Computed values

amorphous hydrogenated silicon carbonitride (a-SiCN:H) containing 39 at.% hydrogen (Si₃₆N₂₂C₂₈H₅₄ model), reaction Si-CH3 + NH3 → Si-NH2 + CH4 of one molecule with one Si-CH3 bond, representative scissile bond of 1.87 Å, attacked Si center bearing 1 N and 3 C, departing C bearing 3 H and 1 Si, angled 105°, 113° and 116° from that bond / r2SCAN+rVV10 (remark: the glass is a bond-switching model) / zero-point shift in the energy of the molecular precursor state at the bond (free gas and empty glass as reference): 0.13 eV / ZPE correction to the barrier measured from the separated reactants (free gas and empty glass): -0.02 eV / ZPVE correction to the reaction energy (free molecule and guest-free glass as reactants, by-product released to the gas phase): 0.00 eV
Ta(110) with Zn in a quarter of its top layer / PBEsol (remark: the added element's arrangement is assumed) / work function: 4.47 eV
Ru(0001) with 4.0 F/nm² on the terrace, etch step *RuOF2 + *F → RuOF3(g) (the Ru is an adatom, and takes F from the terrace), periodic surface cell, 1.01 nm² in area / RPBE//r2SCAN+rVV10 (remark: not checked against measurements; other bonds change too; the open-shell product is less sure) / effective barrier including desorption, defined as the largest rise from any state to a later state: 2.92 eV
WOBr₂* → WOBr* + Br* on W(110) / rev-vdW-DF2 (remark: this method missed its lab check; an earlier saddle may be higher; the top lies below the separated reactants or products) / activation barrier relative to the adsorbed reactant: -0.05 eV
hydroxylated m-ZrO₂(1̄11) with 4.5 bridging OH/nm², reaction aniline → NHPh* + H* (by N-H scission), 1.33 nm² of surface per supercell / r2SCAN+rVV10 (remark: this method missed its lab check on barriers) / ΔE‡ relative to the separated reactants: -0.73 eV
otherwise bare AlAs(110), reaction PH3(g) + CH3* → PH2* + CH4(g) (exchange with a surface group; the molecule's H atom bonds to the surface group's C atom, and the rest of the molecule stays on the surface) at a surface Al atom, H on an adjacent As, 1.36 nm² surface cell / ωB97M-V//r2SCAN+rVV10 (remark: not checked against measurements) / E_ads before reaction (negative = bound): -1.08 eV / ΔE_rxn from the separated reactants to the separated products: -0.55 eV / reaction energy ΔE, separated reactants → adsorbed products (before desorption): -0.87 eV / desorption energy of the gas-phase product: 0.33 eV
two-atom system of uncharged Ti and Hg in free space, lowest state found, classical two-body scattering using the repulsive portion of V(R), COM collision energy / scalar-relativistic ωB97M-V (remark: not checked against measurements) / momentum-transport cross section for collisions at 100 eV: 4.62 Å² / momentum-transport cross section for collisions at 300 eV: 2.86 Å² / momentum-transport cross section for collisions at 1000 eV: 1.59 Å² / momentum-transport cross section for collisions at 3000 eV: 0.853 Å²
magnesium oxide (MgO), magnesium-site lithium, charge state -1, free-carrier scattering neglected, defect concentration 1 × 10²⁰ cm⁻³ / PBEsol (partly with r2SCAN force constants) + T-matrix and Boltzmann transport (remark: the same calculation in r2SCAN missed its lab check on dopants that give free carriers) / κ_L (300 K, defect mass perturbation only): 51.4 W/(m·K)
gas-phase dissociative ionization e⁻ + PH2(OiPr) → PH2 + OiPr⁺ (rearranged) + 2 e⁻ / PBE0-D3(BJ)//ωB97X-D3(BJ) (remark: not checked against measurements) / thermochemical reaction threshold ΔE(0 K): 8.88 eV
aluminum nitride (AlN), nitrogen-site carbon, charge state -1, free-carrier scattering neglected, defect concentration 1 × 10²⁰ cm⁻³ / PBEsol (partly with r2SCAN force constants) + T-matrix and Boltzmann transport (remark: the same calculation in r2SCAN missed its lab check on dopants that give free carriers; the change in the bonds probably reaches beyond the atoms calculated) / mean rate of pure mass-difference scattering of phonons by defects at 2 THz: 0.00070 ns⁻¹ / mean rate of pure mass-difference scattering of phonons by defects at 3 THz: 0.0035 ns⁻¹ / mean rate of pure mass-difference scattering of phonons by defects at 4 THz: 0.011 ns⁻¹ / mean rate of pure mass-difference scattering of phonons by defects at 6 THz: 0.066 ns⁻¹ / mean rate of pure mass-difference scattering of phonons by defects at 8 THz: 0.25 ns⁻¹ / mean rate of pure mass-difference scattering of phonons by defects at 12 THz: 0.16 ns⁻¹
a shorted capacitor of polar (Pca21) Hf0.5Zr0.5O2 (001) between W(110) electrodes, 8 cation planes thick, ordered alloy, bcc W strained to fit the film, abrupt single-domain model, polarization counted from cubic fluorite, with 1/2 O added and 1/2 H added for each outermost cation at its top interface, polarized toward the top interface, planes counted from the interface that the polarization points away from / r2SCAN+rVV10 (remark: not checked against measurements) / mean net Bader charge on the cations of cation layer 7: 2.67 e / mean net Bader charge on the cations of cation layer 8: 2.52 e
unsaturated Si bond (backing atoms Ge, Ge, O) in the vicinity of the boundary between HfO₂/SiO₂ and Si₀.₇₅Ge₀.₂₅(001) constrained to the Si in-plane lattice parameter, 0.4 Å into the Si0.75Ge0.25 from interface 4, the lower (001) face of Si0.75Ge0.25 against SiO2, total charge 0, reaction: among the atoms of Si• + H2S, a step that breaks Hf-S and forms Si-S and Hf-H / HSE06 + transition-state theory with a kT/h prefactor (remark: one path at one site in one model; a more direct path may be much lower; not checked against measurements) / log10 k_f (k_f in s⁻¹, ZPE-corrected) at 125 °C: 5.6 / log10 k_f (k_f in s⁻¹, ZPE-corrected) at 400 °C: 8.8 / log10 k_r (s⁻¹, ZPE-corrected, T = 125 °C): 10.0 / log10 k_r (s⁻¹, ZPE-corrected, T = 400 °C): 11.4
aqueous conversion of [Cu(C3H2O4)(H2O)3] (square pyramidal, doublet, ligand bound by 2 carboxyl O) to [Cu(C3H2O4)(H2O)2] (square planar, doublet, ligand bound by 2 carboxyl O), balanced by liquid water; ligand, in any protonation state: malonate / r2SCAN-D4/SMD//B3LYP-D4 with no outer waters (remark: not checked against measurements) / standard Gibbs free energy change at 25 °C: 5.5 kJ/mol
the gas-phase ion-pair formation e⁻ + ZrH(NHMe)3 → ZrH(NHMe)2⁺ + NHMe⁻ + e⁻ / r2SCAN-D4//ωB97X-D3(BJ) (remark: not checked against measurements) / thermochemical reaction threshold ΔE(0 K): 9.50 eV
amorphous Si₄₂C₁₀O₆₄ cell representing H-free SiOC with 9 at.% C, reaction Si-C + HF → Si-F + H-C of one molecule with one Si-C bond, single typical site, bond length 1.89 Å, target Si coordination: 2 O and 2 C, leaving C coordination: 4 Si, angles to the bond at C: 84°, 103°, 112° / rev-vdW-DF2 on r2SCAN+rVV10 geometries (remark: not checked against measurements; the glass is a bond-switching model) / reactant complex energy with respect to the isolated molecule and the empty glass: 0.24 eV
a shorted capacitor of tetragonal (P4mm) BaTiO3 (001) between SrO-ended SrIrO3(001) electrodes, 17 cation planes thick, ending in TiO2, cubic perovskite SrIrO3 strained to fit the film, abrupt single-domain model / PBEsol on r2SCAN+rVV10 geometries (remark: the same calculation in HSE06 missed its lab check; a band edge may be pinned at the Fermi level) / n-type SBH (polarization away from the interface): 0.77 eV / electron Schottky barrier height with polarization pointing toward the interface: 0.21 eV / hole barrier height for polarization directed away from the interface: 1.04 eV / hole barrier height for polarization directed toward the interface: 1.60 eV
α-cristobalite SiO₂(101) surface with 4.9 single silanol groups per nm², intact adsorbed AlMe2Cl, adsorbed at an areal density of 0.61/nm² / r2SCAN on r2SCAN+rVV10 geometries / ΔE_vac (adsorbate-covered minus adsorbate-free surface): 0.23 eV
alpha-quartz GeO₂ (P3₁21, no. 152), hydrogen in an interstitial position adjacent to oxygen-site fluorine, charge-state-specific ground-state geometry / r2SCAN (remark: not checked against measurements) / lowest principal elastic dipole moment at charge 0 (positive sign: defect expands the lattice): -1.2 eV / intermediate eigenvalue of the elastic dipole tensor in charge state 0 (positive for lattice expansion): 2.8 eV / largest principal value of the elastic dipole tensor in charge state 0 (positive for lattice expansion): 9.9 eV
surface decomposition of AlCl₂I* to AlCl₂* + I* on the Al termination of θ-CuAl₂(001) / rev-vdW-DF2 / d_TS(Al-I), breaking bond: 3.28 Å / magnitude of the imaginary frequency at the transition state in the rigid-slab approximation: 19 cm-1 / q_ads(TS), net Bader charge: -1.16 e / ΔZPE‡ (forward): -0.01 eV
TiN(001)/monoclinic HfO₂(010)/TiN(001) capacitor, added F atom (bonded to 2 Hf at 2.10 to 2.34 Å and 1 Ti at 2.17 Å; 2.1 Å into the monoclinic HfO2(010) from the electrode's outer plane) at F on O's site (2.1 Å into the monoclinic HfO2(010) from the electrode's outer plane) in a stack / r2SCAN (remark: one small model of the interface; the stack has a lower, rebuilt form; includes a wider rearrangement of the stack; atoms move off their sites) / fluorine net charge from Bader partitioning of the ground-state density: -0.79 e / core-hole-induced increase in on-site electron occupation for bands within about 1 eV of E_F: 0.00
an interstitial O2 molecule in amorphous In-Ga-Zn oxide (In:Ga:Zn = 1:4:1), at a site beside a void where it rests at charge 0 as a triplet O2 molecule, with O bonded to Zn at 2.44 Å, and O bonded to no metal / HSE06 (remark: a learned potential made the glass; not checked against measurements, and a related check on crystals missed; one site in one model) / (0/2−) charge transition level below the CBM: 0.97 eV / (0/1−) charge transition level below the CBM: 0.67 eV / (1−/2−) charge transition level below the CBM: 1.26 eV
amorphous mixed oxide of indium, gallium and zinc in the atomic proportions 1:2:1, In atom (neighbours O at 2.07, 2.12, 2.21, 2.23, 2.24 and 2.40 Å; nearest metal Ga at 3.03 Å; 2.66 Å from the defect) at interstitial H (charge +1; as a hydroxyl; nearest metals In at 2.7 Å, Ga at 2.9 Å, In at 2.9 Å, Ga at 3.2 Å and Ga at 3.3 Å) / r2SCAN (remark: not checked against measurements; a learned potential made the glass; includes a lasting rearrangement of the glass; without the cell's charged background, about 0.2 eV higher per unit of positive charge; with the core hole its sign may differ) / initial-state In 1s core-level shift (CLS) from the mean In binding energy in the defect-free film: 0.02 eV / initial-state In 1s core-level binding energy shift relative to the same atom in the defect-free structure: -0.33 eV
amorphous MoO3 with 4.1 OH per nm² (a model of molybdenum's native oxide), reaction O-H* + Mo(cht)(CO)3 → O-Mo(CO)3(cht·H)* (Mo(cht)(CO)3 = tricarbonyl(cycloheptatriene)molybdenum), 1.46 nm² cell / optB88-vdW//r2SCAN+rVV10 (remark: r2SCAN+rVV10 missed its lab check on barriers; its electronic state is in doubt; one patch of a glass that a learned potential made) / ΔE‡ relative to the separated reactants: 0.67 eV
TiO₂:Ca,Ta (rutile, 1 Ca_Ti + 2 Ta_Ti in 8 f.u.), most stable configuration found, fully relaxed cell, monoclinic Cm, parent rutile axes with a ≤ b, monodomain, constant strain, T = 0 K / LDA (remark: the same calculation in r2SCAN+rVV10 missed its lab check; the cell is polar, so this may be a frozen ferroelectric's response; undoped rutile TiO2 comes out much too soft) / dielectric constant along b between fields of ±1 MV/cm: 87.8 / b-axis induced polarization at E = 1 MV/cm (stiffer bias polarity): 7.68 μC/cm2 / charged energy density for a b-axis field of 1 MV/cm with the dielectrically stiffer polarity: 3.79 J/cm³ / P(1 MV/cm) − P(0) along the softer sense of b: 7.70 μC/cm2 / dielectric energy density at 1 MV/cm applied in the more easily polarised sense of the b axis: 3.80 J/cm³
NO on bare C54-phase TiSi₂(001), non-dissociative adsorption, θ = 0.64 nm⁻² / optB88-vdW (remark: the thin slab distorts; the surface is metastable, as it has a lower form; at best metastable, as a reacted form is lower in r2SCAN+rVV10) / shortest bond from adsorbate O to surface Ti: 1.94 Å
niobium nitride (Nb₅N₆) (P6₃/mcm, no. 193) / rev-vdW-DF2 (remark: not checked against measurements) / formation energy per atom: -1.26 eV atom⁻¹
pristine Mo(110), surface Mo atom (bonded to 10 Mo, and to C and Co of the adsorbate; level with the adsorbate-free surface's top heavy atom) beside the adsorbed product of the step CoCp(CO)2 → Co(C5H5)(CO)* + CO*, adsorbed at an areal density of 0.89/nm² / r2SCAN ΔSCF on r2SCAN+rVV10 geometries (remark: its lab check passed, but had no case like this; the product may have lower forms) / Fermi-referenced Mo 3d5/2 XPS binding energy calibrated to a single measured peak: 227.85 eV / ΔE_B(Mo 3d5/2) relative to the substrate line: -0.05 eV / initial-state Mo 3d5/2 chemical shift referenced to the substrate signal: -0.01 eV / ΔBE_final(Mo 3d5/2) vs. substrate peak: -0.04 eV
crystalline InAs (F-43m) containing 6.25 Ge_As impurities per hundred As sites (1.1×10²¹ cm⁻³), neutral dopant repeated periodically, cell clamped at the dopant-free r2SCAN+rVV10 lattice, SO coupling ignored / TASK on r2SCAN geometries (remark: not checked against measurements) / hole Fermi energy (E_v − E_F) with the acceptors replaced by host atoms and their holes compensated by jellium: 0.290 eV
the gas-phase reaction InCl2(Me-amd) → InCl2 + Me-amd, Me-amd: N,N'-dimethylacetamidinato / a collision-limit estimate on ωB97M-V//PBE0-D3(BJ) (remark: not checked against measurements) / log10 of the upper limit to the high-pressure-limit rate constant (s⁻¹) at 200 °C: -18.3 / log10 of the upper limit to the high-pressure-limit rate constant (s⁻¹) at 300 °C: -11.7 / log10 of the upper limit to the high-pressure-limit rate constant (s⁻¹) at 400 °C: -7.0
the gas-phase reaction Ru(EtCp)(dmpd) + Si(OH)4 → Ru(OSi(OH)3)(EtCp) + Hdmpd, second reactant: a molecular model of a silanol, in a model with no Si-H; surface modeled: silica; Hdmpd: 2,4-dimethyl-1,3-pentadiene, dmpd: 2,4-dimethylpentadienyl / ωB97M-V//ωB97X-D3(BJ) (remark: not checked against measurements; the new group bends back onto the metal, which a surface may not allow) / H(products) − H(reactants) at 298 K: 142.0 kJ/mol / molar Gibbs energy change on reaction at 100 °C and a pressure of 1 bar: 125.2 kJ/mol / molar Gibbs energy change on reaction at 200 °C and a pressure of 1 bar: 121.8 kJ/mol / molar Gibbs energy change on reaction at 300 °C and a pressure of 1 bar: 118.6 kJ/mol / molar Gibbs energy change on reaction at 400 °C and a pressure of 1 bar: 115.7 kJ/mol
Cu2O(100) with 5.6 bridging OH per nm² (a model of copper's native oxide), reaction O-H* + MoOF4 → O-MoOF3* + HF, 1.43 nm² cell / rev-vdW-DF2//r2SCAN+rVV10 (remark: not checked against measurements) / E(adsorbed products) − E(separated reactants): -0.90 eV / ΔE_rxn (separated reactants → separated products): -0.55 eV / E_des of the gaseous product: 0.35 eV
amorphous SiO₂ containing one OH for every six silicon atoms (simulated as Si₃₆O₇₅H₆), reaction Si-O + HCl → Si-Cl + H-O of one molecule with one Si-O bond, search over bonds of this kind, lowest result / r2SCAN on r2SCAN+rVV10 geometries (remark: the same calculation in r2SCAN+rVV10 missed its lab check on reaction energies; the glass is a bond-switching model) / energy change on reaction, starting from the free gas and the gas-free glass (negative when favoured): 0.03 eV